formula, symmetry, theory, remark, "lowest energy among non-FM spin configurations, referenced to FM [meV per magnetic atom]"
Sn3Ta7O20, Cc, r2SCAN meta-GGA, the magnetic order is undecided, 2
tetragonal As2O9V3, P4bm, r²SCAN+U, the magnetic order is undecided, -6
cubic CoTa, Pm-3m, r2SCAN meta-GGA, -, 48
orthorhombic manganese(II) fluoride, Pca2_1, r²SCAN+U, -, -11
triclinic Li2S16Si4V7, P1, r²SCAN+rVV10, the magnetic order is undecided, -30
rhombohedral Al3Co4Fe2Ni, R-3m, r2SCAN meta-GGA, -, 26
cubic Mg3O4V, Pm-3m, r²SCAN+U, -, -107
rhombohedral GdO4Pa, R-3m, r2SCAN meta-GGA, -, -1
rhombohedral Mn5O8, R-3m, r²SCAN+U, -, 3
tetragonal BeCoNiSi, P4/nmm, r2SCAN meta-GGA, -, 28
GaV4S8, F-43m, r2SCAN meta-GGA, -, 13
tetragonal Al4AsMn5NaO24Si5, I-4c2, r²SCAN+U, the magnetic order is undecided, -2
orthorhombic GeMoO4, Cmmm, r²SCAN+U, -, -159
triclinic GaMnO3, P-1, HSE06 hybrid DFT, -, -21
YMnFeO4, C2/m, r2SCAN meta-GGA, -, -199
orthorhombic dibarium ferrite, Cccm, r²SCAN+U, -, -269